| Compound | System | Theory | Remark | Shortest Hf–O bond length [Å] | d_max(Hf–O) [Å] | Hf(surface)-O(adsorbate) bond distance [Å] |
|---|---|---|---|---|---|---|
| aminated m-HfO2(001) surface with bridging NH2 and bridging OH coverages of 3.8 and 3.8 nm⁻², respectively | surface Hf atom (bonded to 6 O, and to O of the adsorbate; 1.6 Å below the adsorbate-free surface's top heavy atom) beside reacted HCOOH (split into CHO2 (on Hf) and H (on N)), adsorbate coverage of 0.95 per nm² | r2SCAN+rVV10 | the surface is metastable, as it has a lower form; other products may be lower | 2.00 | 2.22 | 2.37 |